DFT results

| Crystal | Case | Theory | Remark | Transition-state energy relative to the adsorbed reactant [eV] |
|---|---|---|---|---|
| the reaction WO2Cl2* → WOCl2* + O* on Si-terminated tetragonal WSi2(112) precovered with 18.5 W per nm² | 1.24 nm² cell | optB88-vdW//rev-vdW-DF2 | the same calculation in rev-vdW-DF2 missed its lab check on clean surfaces' barriers; the surface itself rearranges; an adsorbed state may be short-lived; it may split as it lands; the barrier may be too high, as the path starts above the reactants' lowest state; the layer is metastable; only an estimate, as no saddle converged; further bonds break past the saddle | 1.24 |